Q: What does MACE-MPA-0 (machine-learned potential) give for InTaO<sub>4</sub> [Pnc2, No. 30]?
A: The energy relative to the P2/c order is 34.56 meV/atom.

Task: estimate the PBEsol+DMFT result for Y<sub>3</sub>CuSe<sub>6</sub> [P-1, No. 2] (+2% [001] uniaxial strain).
Answer: largest lasting moment of a d shell in the paramagnet 0.030 μB, largest instantaneous moment of a d shell 0.501 μB and mass enhancement of the quasiparticles 1.005

Q: What does mBEEF give for YSc<sub>2</sub>InP [P4/mmm, No. 123]?
A: The volume is 25.3 Å³ per atom.

Q: What does SevenNet-0 (machine-learned potential) give for Mg<sub>2</sub>ZnCdO<sub>4</sub> [P1, No. 1] (atomic ordering with P1 symmetry)?
A: The volume is 10.8 Å³ per atom.